beta-NbNO | r²SCAN | average distance between Nb and its 7 nearest neighbours 2.096 Å